| crystal | space group | system | method | remark | result |
|---|---|---|---|---|---|
| MgFe2PdO6 | Pna21 | - | r²SCAN+U | - | formation energy -1.61 eV per atom |
| hexagonal NaCu3HfTiO6 | P6322 | - | r2SCAN | - | density 5.89 g/cm³; energy above competing phases 41 meV/atom; cohesive energy 5.60 eV/atom |
| tetragonal ThB4 | P4/mbm | - | PBEsol | - | resistivity at 300 K 8.2 μΩ cm |
| Ta2WOs | Fm-3m | - | r²SCAN, from the Fermi surface | - | mean plasma frequency 3.75 eV |
| tetragonal RbHg2GaO4 | P42/n | - | r²SCANh | - | theoretical band gap 3.16 eV |
| LiSb3Te2 | P-3m1 | - | PBEsol | - | shear modulus 26 GPa; Young's modulus 65 GPa |
| orthorhombic MgBe4Se5 | Cmc21 | (0 1 0) surface | r²SCAN+rVV10 | - | surface energy 0.60 J/m² |
| LaAg6Zn2In4 | Ibam | - | r2SCAN | - | formation energy -0.19 eV per atom |
| orthorhombic Ta3NbS8 | Imm2 | - | vdW-DF-cx | - | formation energy -1.14 eV per atom |
| tetragonal TiWO5 | P4/n | - | r²SCAN+U | - | volume 13.4 Å³ per atom |
| rhombohedral BeSi2S | R3m | (10-17) surface | r2SCAN | may be polar | surface energy 1.09 J/m² |
| tetragonal Cu3NiPd2O6 | I4122 | - | r2SCAN | - | net magnetic moment 0.00 μB per atom |